{"formula": "orthorhombic rhenium aluminum silicide (ReAlSi)", "sg": "Pnma", "xc": "time-dependent r²SCAN", "main peak of electron energy loss by TDDFT [eV]": 21.7}
{"formula": "ThSi2-type YSi2", "sg": "I4_1/amd", "xc": "GGA-PBEsol", "net moment [μB/atom]": 0.00}
{"formula": "rhombohedral CaHfH12P6O12", "sg": "R-3", "xc": "r²SCAN", "volume [Å³/atom]": 12.5}
{"formula": "monoclinic RbSbBr2F2", "sg": "P2_1/m", "xc": "r²SCAN", "volume [Å³/atom]": 28.1}